First-principles data

crystal	space group	case	method	remark	result
Y2AsSb	P-6m2	-	DFT-PBEsol	-	formation energy -1.31 eV per atom
trigonal Au₂Ca₃Sb₄Zn₂	P3̄m1, No. 164	+1.2% biaxial strain in the (0001) plane	DFT-PBEsol	-	density of states within about 0.4 eV of the Fermi level 0.141 states/eV per atom; energy relative to the unstrained cell 2.813 meV/atom; mean in-plane stress, positive in tension 1.572 GPa
tetragonal Ge₄Se₃SnTe₂	I4mm, No. 107	+1% biaxial strain in the (110) plane	DFT-PBEsol	doubtful: the gap is so narrow that the bands may be inverted	hole mass (harmonic mean over directions) 0.103 m_e
tetragonal Ag₂LaS₄Y	I4̄m2, No. 119	-	DD-r²SCANH	-	calculated band gap 1.51 eV
tetragonal PbTa₃	I4̄2m, No. 121	-	HSEsol	-	volume 19.5 Å³ per atom
tetragonal AlMo₂Rh	P4/mmm, No. 123	-	OFR2	-	density of states within about 0.2 eV of the Fermi level 0.633 states/eV per atom; mean Fermi velocity 2.812 10⁵ m/s
YNi4B	P6/mmm	-0.5% biaxial strain in the (0001) plane	DFT-PBEsol	-	volume 11.9 Å³ per atom
InGaP2	P3m1	+1.5% biaxial strain in the (0001) plane	GFN1-xTB (tight binding)	-	volume 24.6 Å³ per atom
rhombohedral Cr₂Ta₅	R3̄m, No. 166	-	PET-OMat-S (machine-learned potential)	-	formation energy 0.03 eV per atom
tetragonal BaMn₂O₆Y	P4/mmm, No. 123	-	DFT-r2SCAN	doubtful: it includes the strain energy of another functional's geometry	formation energy -2.79 eV per atom
hexagonal CSiZr₂	P6₃/mmc, No. 194	-	DFT-PBEsol	-	density of states within about 0.2 eV of the Fermi level 0.345 states/eV per atom; shear modulus (Hill average) 102.4 GPa; Young's modulus (Hill average) 253.9 GPa; elastic constant C11 277.9 GPa; elastic constant C12 88.62 GPa; elastic constant C13 111.0 GPa
tetragonal Au₂CuSb	P4/mmm, No. 123	on the lattice of Au2CuBi	AM05	doubtful	density of states within about 0.2 eV of the Fermi level 0.306 states/eV per atom